## SiO2/Si0.75Ge0.25(001) strained to Si, Si atom (bonded to 1 H at 1.57 Å and 3 Si at 2.33 to 2.34 Å; bonded to the added H; 8.7 Å into the Si0.75Ge0.25 from the other interface) at interstitial H (charge +1; 8.1 Å into the Si0.75Ge0.25 from the interface) in a stack
HSE06 ΔSCF results
remark: atoms' shifts narrowly missed their lab check; one small model of the interface; the alloy is an ordered stand-in; the frozen core made Si's shifts 12% too large in test molecules
Si 2p binding energy shift referenced to the average in the interior of defect-free Si0.75Ge0.25: 0.94 eV

## ZrO2/SiO2 on a (001)-oriented silicon substrate, Si atom (bonded to 3 O at 1.62 to 1.66 Å and 1 Si at 2.51 Å; 1.2 Å from the defect's centre; 2.5 Å into the amorphous SiO2 from the Si/SiO2 interface at the channel's upper face) at an O vacancy (charge 0; 2.2 Å into the amorphous SiO2 from the Si/SiO2 interface at the channel's upper face) in a stack
PBEsol ΔSCF on HSE06 geometries results
remark: atoms' shifts narrowly missed their lab check; one small model of the interface; the frozen core made Si's shifts 12% too large in test molecules; includes this model's interface dipole
Si 2p XPS chemical shift from the mean binding energy inside the defect-free silicon: 2.78 eV
silicon 2p chemical shift excluding final-state screening, referred to the average photoemission line inside the Si without the defect: 1.34 eV
ΔBE(Si 2p), final-state term, w.r.t. mean line inside defect-free Si: 1.44 eV